Mg6InGa5 in C2/m by r²SCAN+D3(BJ) (remark: doubtful: it includes the strain energy of another functional's geometry) -> enthalpy of formation -0.1 eV atom⁻¹
InAlS2Se in Cmc21, sheet, 2 layers by LDA -> computed direct band gap 1.856 eV
monoclinic Sc2ZrS in C2/m by r²SCAN -> mean atomic volume 21 A^3/atom
Cr2FePt9 in P4/mmm by PBEsol -> near-Fermi-level density of states (DOS, window half-width ≈ 0.4 eV) 1.113 states/eV per atom, spin polarisation in the vicinity of the Fermi level 26.69 %, maximum site-projected spin moment 3.335 μB
hexagonal Mn2Ge in P6_3/mmc by PBEsol+DMFT -> max. long-lived d moment (PM state) 3.236 μB, largest instantaneous d-shell magnetic moment 3.459 μB
rhombohedral Ni2AuSn4 in R-3m, cadmium at the gold position, site fraction 1/4 by r²SCAN -> substitution energy E_sub 0.6 eV
tetragonal Cs2AgCuBr6 in I4/mmm, barium at the cesium position, Ba doping level: 25% by r²SCAN0 (remark: doubtful) -> computed width of the largest electronic gap close to EF 2.776 eV, cell spin magnetic moment 0.500 μB, maximum site-projected spin moment 0.057 μB
NbNi2 in I4/mmm by HSE06 -> near-Fermi-level density of states (DOS, window half-width ≈ 0.2 eV) 0.349 states/eV per atom, avg. Fermi velocity vF 5.408 10⁵ m/s
trigonal Sc3Au2CuZn3 in P31m, neutral gold vacancy, 27-atom host supercell, chemical potentials taken from the elemental phases by PBEsol -> energy of formation 2.1 eV
Ir3Al4 in R-3m, (0001) surface, 6.7 Å film by HSE06 (remark: doubtful) -> work function 4.5 eV
cubic CrRh7 in Fm-3m, neutral interstitial oxygen, 32-atom cell, Rh-rich growth conditions by optPBE-vdW (remark: doubtful: it includes the strain energy of another functional's geometry) -> energy of formation 1.0 eV
orthorhombic Sr2Au3Sn4Ge in C222, platinum at the gold position (5-fold site), site fraction 1/9 by PBEsol -> near-Fermi-level density of states (DOS, window half-width ≈ 0.4 eV) 0.341 states/eV per atom
rhombohedral ordered FeSi0.25Ge0.75 in R3 by HSE06 -> near-Fermi-level density of states (DOS, window half-width ≈ 0.4 eV) 0.268 states/eV per atom, spin polarisation in the vicinity of the Fermi level -13.01 %, maximum site-projected spin moment 2.516 μB
monoclinic ZrSn2Te2Se4 in Cm by PBEsol (remark: doubtful: it includes the strain energy of another functional's geometry) -> enthalpy of formation -0.5 eV atom⁻¹
tetragonal Nb4NiGa in P4/mcc, neutral gallium vacancy, 24-atom host supercell, chemical potentials taken from the elemental phases by PET-MAD-S 1.6 (machine-learned potential) -> energy of formation 2.8 eV
CaZnIn in P31m by r²SCAN -> a 7.335 angstrom, c-axis lattice parameter 4.619 angstrom